DFT results

Formula & Symmetry & System & Functional & ΔH$_f$ [eV atom⁻¹] \\
\hline
Al$_2$Ga$_2$PAs$_2$Sb & Amm2, #38 & superlattice period 1 + 1 & r2SCAN & -0.44 \\
Y4AlGaN6 & P-3m1 & 1 + 1 superlattice & PBE & -1.21 \\
MgCdZn2O4 & Pm & 2 + 2 superlattice & SevenNet-l3i5 (machine-learned potential) & -1.61 \\
Hf$_2$PdZn & P4/mmm, #123 & - & PBEsol & -0.42 \\